Computed values

compound; space group; case; theory; remark; result
MoNbSe₃Te; P3m1; +0.8% equibiaxial strain in (0001); PBE+D3(BJ); -; volume 22 Å³ per atom
Sr2TiSnO6; I4/m; -; rev-vdW-DF2; -; mean electron effective mass 0.56 electron masses
In₂Si₂O₇; C2/m; under uniaxial strain of +2.4% in the [100] direction, other dimensions fixed; PBE+D3; -; calculated smallest direct gap 2.489 eV
ZnCdTe₂; R3m; +2% biaxial strain parallel to (0001), zero out-of-plane strain; GGA-PBE; without LO-TO splitting; highest zone-center phonon frequency 157 cm⁻¹